First-principles data

the CoCl2* → CoCl* + Cl* step on CoSi2(111) with Si termination and 9.0 Cl per nm² preadsorbed (slab area 1.12 × 10⁻¹⁴ cm² per cell) was studied in rev-vdW-DF2 (remark: this method missed its lab check on clean surfaces' barriers; the saddle has no imaginary mode on a rigid slab; the surface itself rearranges; the layer rearranges into a higher form than its reference, and a lower one may exist; may include a further rebuilding of the surface; the saddle is mainly another motion than the bond's breaking), where its transition-state destabilisation relative to the clean surface, both energies referenced to the gas (positive = less stable) equals 2.92 eV.

Within r2SCAN+rVV10//rev-vdW-DF2, the reaction Ru(dmpd)2* + O* → Ru(dmpd)* + CH3C(CH2)CHC(CH2)(CH3)O* on Ru(10-15) precovered with 5.9 O per nm² (1.69 nm² cell, dmpd: 2,4-dimethylpentadienyl) (remark: the same calculation in rev-vdW-DF2 missed its lab check on clean surfaces' barriers; the layer rearranges into a higher form than its reference, and a lower one may exist; the search may have missed a lower arrangement of the layer; DFT didn't follow the whole path; it binds differently on the clean surface; the clean surface's cell may differ in width; the clean surface's value is doubtful) is found to have a transition-state destabilisation relative to the clean surface, both energies referenced to the gas (positive = less stable) of 1.58 eV.

Within r2SCAN+rVV10//rev-vdW-DF2, the reaction Rh(MeCp)(chd)* → Rh(MeCp)* + chd* on Rh(211) precovered with 11.2 H per nm² (1.78 nm² cell, chd: 1,3-cyclohexadiene) (remark: the same calculation in rev-vdW-DF2 missed its lab check on clean surfaces' barriers; DFT didn't follow the whole path; an earlier saddle may be higher; the slab's lower magnetic state isn't used; the clean surface's value is doubtful; it binds differently on the clean surface) is found to have a transition-state destabilisation relative to the clean surface, both energies referenced to the gas (positive = less stable) of 1.44 eV.

Within r2SCAN+rVV10//rev-vdW-DF2, the reaction HCOOH* + Cl* → HCOO* + HCl* on Ir(111) precovered with 7.8 Cl per nm² (1.03 nm² cell) (remark: the same calculation in rev-vdW-DF2 missed its lab check on clean surfaces' barriers; the search may have missed a lower arrangement of the layer; it binds differently on the clean surface) is found to have a transition-state destabilisation relative to the clean surface, both energies referenced to the gas (positive = less stable) of 1.84 eV.

the reaction SiHCl3* → SiHCl2* + Cl* on Si-terminated Mo3Si(110) precovered with 3.0 CO per nm² (1.35 nm² cell) was studied in rev-vdW-DF2 (remark: this method missed its lab check on clean surfaces' barriers; DFT didn't follow the whole path; the clean surface's value is doubtful), where its transition-state destabilisation relative to the clean surface, both energies referenced to the gas (positive = less stable) equals 0.02 eV.

H transfer to the surface (W(CH3)6* → W(CH2)(CH3)5* + H*) on the Si-terminated (112) slab of tetragonal WSi2 with a preadsorbed W layer of 18.5 atoms nm⁻² (slab area 1.24 × 10⁻¹⁴ cm² per cell) was studied in r2SCAN+rVV10//rev-vdW-DF2 (remark: the same calculation in rev-vdW-DF2 missed its lab check on clean surfaces' barriers; the layer is metastable; only an estimate, as no saddle converged; the clean surface's value is doubtful; further bonds break past the saddle; it binds differently on the clean surface), where its transition-state destabilisation relative to the clean surface, both energies referenced to the gas (positive = less stable) equals -5.38 eV.

Within r2SCAN+rVV10//rev-vdW-DF2, the reaction Ni(CH2CHCH2)(Cp)* → Ni(cyclo[CCHCHCHCH])(CH2CHCH2)* + H* on Ni/Si-terminated NiSi(111) precovered with 3.5 CH3 per nm² (slab area 1.16 × 10⁻¹⁴ cm² per cell) (remark: the same calculation in rev-vdW-DF2 missed its lab check on clean surfaces' barriers; the barrier may be far too high, as the path may not begin at the reactant's lowest pose; the layer rearranges into a higher form than its reference, and a lower one may exist; it binds differently on the clean surface) is found to have a transition-state destabilisation relative to the clean surface, both energies referenced to the gas (positive = less stable) of 0.92 eV.